Simulation summary

Within r2SCAN, Lu3Au3Sb4 in I-43d (temperature: 600, doping: 19) is found to have a hole Fermi-surface complexity factor (carrier density 10¹⁹ cm⁻³, T = 600 K) of 5.1, a p-type PF_max (600 K, τ = 10 fs) of 50.6 μW/(cm K²), a peak thermoelectric power factor (PF) for holes along the most favourable axis at 600 K with a constant relaxation time of 10 fs of 50.6 μW/(cm K²) and a p-type PF_best/PF_worst at 600 K and the optimal doping for the best axis of 1.0.